formula  space group  case  functional  remark  result
4H-silicon carbide  P6$_3$mc  pair made of a Cl atom occupying a C lattice site and a vanadium atom occupying a Si lattice site, on the hexagonal site of C and the hexagonal site of Si, net spin 2 μB at charge 0 and 3 μB at charge -1, in a metastable form at charge 0  HISS + one-dimensional multiphonon theory with HSE06 coupling  the spin is unsure; depends on the cell's size; from an extrapolated curve; such values missed their lab check badly, and real capture can be far faster  electron capture cross section by direct multiphonon emission at 300 K for the defect in charge state 0 3e-14 cm²
monoclinic HfO2  P21/c  Ti on Hf's site next to interstitial Li, net spin 1 μB at charge 0 and 2 μB at charge -1  DFT (r2SCAN)  the host also self-traps holes; such energies were too low in their lab check  classical (Franck-Condon) emission energy for radiative hole capture at charge -1 3.28 eV
hexagonal MoSi$_2$(10$\bar{1}$1) surface (Si-terminated) containing one Pt-on-Mo point defect at a depth of 1.2 Å  -  -  BEEF-vdW on rescaled rev-vdW-DF2 geometries  the same calculation in rev-vdW-DF2 missed its lab check on pure metals  substitution energy of Pt for Mo relative to bulk Pt and bulk Mo 0.14 eV; E$_{seg}$ (vs. equivalent site 4.6 Å deep, negative when this site is preferred) -1.20 eV
amorphous phase of GeS$_2$  -  reaction S-S + NH3 → S-NH2 + H-S of one molecule with one S-S bond, at one 2.05 Å bond picked for a low transition state and for a low product, with the attacked S bonded to 1 S and 1 Ge, and the leaving S to 1 S and 1 Ge at an angle of 104° to the bond  transition-state theory on r²SCAN+rVV10  not checked against measurements; a learned potential made the glass; other bonds change too; may be several orders of magnitude too high; no tunnelling or back reaction  log10 of the reaction rate per bond in s⁻¹ at 25 °C, in equilibrium with the gas at 1 bar -19.9
[Hf(C$_{10}$H$_{14}$N$_2$O$_8$)(H$_2$O)$_2$]2+ (solvent: water)  -  square antiprismatic, singlet, ligand bound by 2 amine N and 4 carboxyl O, protonated at carboxyl O ×2; ligand, in any protonation state: ethylenediaminetetraacetate  ωB97M-V/SMD//B3LYP-D4 with no outer waters  -  min. Wiberg BO for Hf–O(carboxyl) 0.38; greatest Wiberg BO of any Hf–O(carboxy) bond 0.61; lowest Hf–N_amine Wiberg bond index 0.33; maximum Hf–N_amine Wiberg bond order to the ligand 0.34; WBI_min(Hf–OH2) 0.37; maximum Hf–OH₂ Wiberg bond index 0.40
otherwise H-terminated Si(110)  -  band of the symmetric Si-H stretch of SiH3 bonded to Si (one mode per cell) at the reacting site after the step Si2H6(g) → SiH3* + SiH3* (at two bonded surface atoms (bare Si and bare Ge)), 1.3 nm² cell  DFT (PBEsol)  the product may have lower forms  harmonic normal-mode frequency 2117 cm⁻¹
AlN (aluminum nitride)  -  Ca–H complex (Ca$_{\mathrm{Al}}$–H$_{\mathrm{i}}$), net spin 1 μB at charge -1 and 0 μB at charge -2  DD-r²SCAN  one charge is never the lowest (negative U); the pair isn't bound at some charges  (−2/−1) double acceptor level above the valence band 3.31 eV; (−2/−1) double acceptor level below the conduction band 3.34 eV
α-cristobalite SiO$_2$(101) with a single-silanol density of 4.9 nm⁻²  -  band of the Si-O stretch of OH bonded to Hf and Si (one mode per cell) at the reacting site after the step O-Hf(OMe)3* + H2O → O-Hf(OH)(OMe)2* + MeOH (earlier: Hf(OMe)4 monomer binds at O-H and loses OMe as MeOH), 1.6 nm² cell  r²SCAN+rVV10  not checked against measurements; the product may have lower forms  absolute IR intensity A per cell (E-field perpendicular to the surface) 58 km/mol
N on O's site near the interface of Al2O3 on Al0.25Ga0.75N(0001)  -  1.0 Å into the amorphous Al2O3 from interface 1, the Ga face, (0001), of Al0.25Ga0.75N against Al2O3, at a site bonded to 2 Al + 1 Ga, Fermi level at the VBM of Al0.25Ga0.75N, against N2 molecules and O2 molecules  DFT (r2SCAN)  one site in one model; includes a wider rearrangement of the stack; not converged with the cell's size; not checked against measurements  defect formation energy in charge state +4 3.84 eV; defect formation energy in charge state +2 3.67 eV
vapor-phase oxidative addition (OA) step CuI + H$_2$O → CuH(OH)I  -  -  ωB97X-D3(BJ)  a species has a lower, rearranged form; a species is a high-lying triplet, not what would really form  Hirshfeld charge of the copper atom in the product 0.46 e
MoC  P-6m2  interstitial Re  optB86b-vdW on r²SCAN geometries  not checked against measurements; it pushes an atom of Mo off its site  E$_{sol}$(Re) vs. bulk Re 9.03 eV
interstitial H near the interface of SiO2 on relaxed Si0.25Ge0.75(001)  -  1.2 Å into the amorphous SiO2 from interface 2, bonded to 1 Ge at charge +1, bonded to 1 Si at charge -1  hybrid DFT (HSE06)  one site in one model; its rebonding leaves an atom further out short of a bond; its depth differs with its charge; this method missed its lab check  E$_t$ − E$_v$ (+1/-1), Si$_{0.25}$Ge$_{0.75}$ 0.17 eV; trap level (+1/-1) below E$_C$ of Si$_{0.25}$Ge$_{0.75}$ 0.66 eV; ε(+1/-1) − E$_{VBM}$, a-SiO$_2$ 4.56 eV; conduction band minimum of amorphous SiO$_2$ minus the (+1/-1) charge transition level 2.92 eV
SiO$_2$ on the basal planes of 4H-SiC  -  O atom (bonded to 2 Si at 1.60 to 1.70 Å with an angle of 155°; 3.1 Å from the defect's centre; 1.0 Å into the amorphous SiO2 from the interface at the Si face (0001) of 4H-SiC) at an O vacancy with added F (charge -1; 0.8 Å into the amorphous SiO2 from the interface at the Si face (0001) of 4H-SiC) in a stack  HSE06 ΔSCF  atoms' shifts narrowly missed their lab check; one small model of the interface; the passivant doesn't stay bonded at the defect  O 1s CLS vs. the same atom with the defect absent -1.22 eV
a-In–Ga–Zn–O with cation ratio In:Ga:Zn = 3:1:2  -  O atom (bonded to 1 In and 2 Zn; 3.20 Å from the defect) at interstitial H (charge -1; as a hydroxyl; nearest metals Ga at 2.4 Å, Ga at 2.5 Å, In at 2.6 Å, In at 2.7 Å and Zn at 3.2 Å)  HSE06 on r²SCAN geometries  such values missed their lab check; a learned potential made the glass; it may ionize in a larger cell; metals trap two of the electrons, and in HSE06 such forms are almost never as stable as charge +1  ¹⁷O quadrupole coupling constant (C_Q) 2.57 MHz
elementary step Al(C$_2$H$_5$)$_3$* → Al(C$_2$H$_5$)$_2$* + C$_2$H$_5$* on NiAl(110) (Al/Ni termination) precovered with 2.4 acetylacetonate per nm²  -  1.64 nm² cell, acac: acetylacetonate  rev-vdW-DF2  this method missed its lab check on clean surfaces' barriers  transition-state energy relative to the adsorbed reactant 0.93 eV; E$_a$,app (from the gas-phase reactant) 0.23 eV
yttrium aluminum garnet (YAG)  -  Nb atom occupying an Y lattice site  r²SCAN with HSE06 band edges  less sure for a partly filled d or f shell; the host's gap may be too narrow  (+1/+2) double donor level above the valence band 2.83 eV; (+1/+2) double donor level below the conduction band 3.42 eV; (0/+1) donor level above the valence band 4.24 eV; (0/+1) donor level below the conduction band 2.01 eV
F-43m CdTe host with arsenic incorporated at 1.56% of the tellurium lattice positions (2.3×10²⁰ cm⁻³)  -  periodic array of neutral dopants, at the undoped r2SCAN+rVV10 lattice, no spin-orbit coupling  LAK on r²SCAN geometries  not checked against measurements  free-hole count per dopant 1
alpha-alumina  R$\bar{3}$c  Be atom occupying an Al lattice site, charge +1, spin 1, about C1 symmetry, nucleus: O with 3 Al at 1.89 to 1.98 Å, with the most spin, mean of 2 alike  hybrid DFT (HSE06)  -  ¹⁷O principal hyperfine coupling constant (smallest in magnitude) 33.0 MHz; ¹⁷O A-tensor eigenvalue of intermediate magnitude 34.7 MHz; ¹⁷O principal hyperfine coupling constant (largest in magnitude) -146 MHz; core-polarization contribution to the ¹⁷O isotropic hyperfine coupling constant 50.8 MHz
ZrN  Fm-3m  in tension along [211], other stresses relaxed  DFT (PBEsol)  -  true stress at 1% elongation 3.54 GPa; true stress at 2.5% elongation 8.72 GPa; true stress at 5% elongation 16.8 GPa; true stress at 7.5% elongation 24.1 GPa; true stress at 10% elongation 30.0 GPa; true stress at 12.5% elongation 34.2 GPa
bare Ge(100), with buckled dimers (p(2×2))  -  surface Ge atom (bonded to 3 Ge, and to S of the adsorbate; 0.6 Å below the adsorbate-free surface's top heavy atom) beside intact adsorbed BuSH, coverage 0.78 per nm²  r²SCAN+rVV10  -  minimum bond distance r$_{min}$(Ge–Ge) 2.47 Å; maximum bond distance r$_{max}$(Ge–Ge) 2.58 Å; substrate–adsorbate bond distance d(Ge–S) 2.47 Å
single bismuth adatom on a bare RuAl(110) surface  -  -  RPBE  the same calculation in r2SCAN+rVV10 missed its lab check on metal adatoms  E$_b$ of the adatom relative to the free atom (negative = bound) -3.223 eV
MoOCl$_4$* → MoCl$_4$* + O* on Mo(321) precovered with 7.2 CH$_3$/nm²  -  1.11 nm² cell  r²SCAN+rVV10//rev-vdW-DF2  the same calculation in rev-vdW-DF2 missed its lab check on clean surfaces' barriers; the layer rearranges into a higher form than its reference, and a lower one may exist; the barrier may be too high, as the path starts above the reactants' lowest state; the search may have missed a lower arrangement of the layer  transition-state energy relative to the adsorbed reactant 1.64 eV
hexagonal lanthanum oxide  -  C atom occupying a La lattice site, net spin 3 μB at charge +4 and 2 μB at charge +3, in a metastable form at charge +3  DD-r²SCAN  it has rearranged away from the named sites; the same atoms are lower as another defect; the spin is unsure; the host also self-traps holes; such values missed their lab check  vertical valence-band-to-defect transition energy, initial charge +4 2.07 eV
the reaction CH3OH* → CH3O* + H* on Ru(0001) precovered with 5.9 CO per nm²  -  1.02 nm² cell  RPBE//rev-vdW-DF2  any barrier to entering the layer is left out  E$_a$,app (from the gas-phase reactant) 1.03 eV
a-In–Ga–Zn–O with cation ratio In:Ga:Zn = 2:1:2  -  O atom (neighbours Zn at 1.97 Å (which has 4 O), In at 2.04 Å (6 O), In at 2.09 Å (5 O)), defect-free, quenched sample 6, 1 eV broadening, energy scale calibrated to ZnO's measured peak  r²SCAN with half a core hole  not checked against measurements; a learned potential made the glass  maximum cross-section σ$_{max}$ of the 1st of 2 O K-edge absorption peaks 1.00 Mb; σ$_{abs}$ at O K-edge peak 2 of 2 1.01 Mb
β-gallium oxide  C2/m  Fe–Sn complex (Fe$_{\mathrm{Ga}}$–Sn$_{\mathrm{Ga}}$), charge +1, spin 5/2, on the Ga site with 6 O at a mean 2.00 Å and the Ga site with 6 O at a mean 2.00 Å, about C1 symmetry, nucleus: O with 2 Ga at 1.84 to 1.94 Å and 1 Fe at 1.96 Å, 1.96 Å from the atom with the most spin  hybrid DFT (HSE06)  -  p-orbital spin population in the atom's PAW sphere 0.108 electrons
reconstructed bare β-Si$_3$N$_4$(0001)  -  one impact of a neutral 25 eV C atom, incident along the normal, on a line that passes 1.78 Å from N 0.8 Å below the top and 0.46 Å from Si 1.9 Å below the top, slab at 0 K  r²SCAN molecular dynamics  one trajectory, not a mean  E$_{kin}$ of the remaining atoms at the final time step (479 fs) 4.19 eV; ΔE$_{pot}$(t$_{end}$ = 479 fs) -2.47 eV; E$_{diss}$ (damping into the surrounding solid, end of the 479 fs run) 23.55 eV
GaAs (gallium arsenide)  -  C–Si complex (C$_{\mathrm{As}}$–Si$_{\mathrm{Ga}}$), in its lowest form at each charge  hybrid DFT (HSE06)  -  defect relaxation volume for q = 0 -33.8 Å³; strain derivative of the formation energy in charge state 0 under tensile biaxial strain in the (001) plane 175 meV/%; dE_f/dε for uniaxial stress ∥ [110] (ε > 0 in tension, q = 0, min. over orientations) 80 meV/%; highest slope of formation energy vs. tensile strain among defect orientations, uniaxial stress along [110], charge 0 91 meV/%
NbSi$_2$ (niobium disilicide)  P6$_2$22  interstitial P atom, under 1 bar of P2, if no compound forms  r²SCAN+rVV10 on rescaled r²SCAN geometries  not checked against measurements  log₁₀ solubility of P (P/host atomic ratio) at 100 °C -31.1; log₁₀ solubility of P (P/host atomic ratio) at 400 °C -19.6; log₁₀ solubility of P (P/host atomic ratio) at 800 °C -14.2
bare anatase-phase TiO$_2$ (101) substrate  -  C atom (bonded to H, N and 2 C; one of 2 alike) of intact adsorbed SiH3(NiPr2), coverage 0.86 per nm²  r²SCAN ΔSCF on r²SCAN+rVV10 geometries  not checked against measurements  core-level C 1s binding-energy shift (relative to C bonded to H, N and 2 C in gaseous SiH3(NiPr2)) -0.27 eV; initial-state part of the C 1s shift (relative to C bonded to H, N and 2 C in gaseous SiH3(NiPr2)) 0.61 eV; final-state (screening) part of the C 1s shift (relative to C bonded to H, N and 2 C in gaseous SiH3(NiPr2)) -0.88 eV
the aqueous cleavage of the Si-O bond of Si(NH2)(OH)2-OSiH3 (a cluster model of silicon oxynitride) by water (helped by H3PO4)  -  3 further explicit waters, etchant at 1 mol/L, associative path  PBE0-D3(BJ)/SMD//B3LYP-D4  this method missed its lab check; no saddle was found, so a constrained structure stands in for it  Gibbs energy of the third activated complex (breaking of the Si-O bond and transfer of H) minus that of the separated reactants at 25 °C 30.8 kJ/mol
otherwise H-covered InN(0001)  -  reaction Ga(C2H5)3(g) + NH2* → NH(Ga(C2H5)2)* + C2H6(g) (exchange with a surface group; the two bonds swap partners) at a surface In atom, H on three top atoms in four, a neighbouring In bears H, 1.30 nm² cell  r²SCAN+rVV10  the saddle covers only a later part of the step; the surface rearranged as it relaxed  q$_{Bader}$ of the reacting N atom at the TS -1.36 e; q$_{Bader}$ of the reacting H atom at the TS 0.34 e; q$_{Bader}$ of the reacting Ga atom at the TS 1.37 e; q$_{Bader}$ of the reacting C atom at the TS -0.38 e